r2SCAN predicts that Fe4Al3GaGe4 (I4mm, No. 107) (remark: without LO-TO splitting) has an ω_max(Γ) of 371 1/cm.
r2SCAN+D3(BJ) gives Al2IClBr4 (P1, No. 1) a mass per unit volume of 3.940 g/cm³, a mean nearest-neighbour (NN) spacing of 2.467 Å, a lattice parameter along the a axis of 6.271 Å, a unit cell dimension b of 6.400 Å, a lattice constant c of 6.729 Å and an average Al-site bond length (6 nearest neighbors) of 2.514 Å.
r2SCAN gives half-Heusler ScRhTe (+2.25% biaxial strain parallel to (001), zero out-of-plane strain) a wavenumber of the lowest-lying optical phonon at the Brillouin zone centre (negative if imaginary) of 149.0 1/cm.
MS-PBEl gives Hf2GeN4 (I-42d) a volume of 12.7 Å3/atom.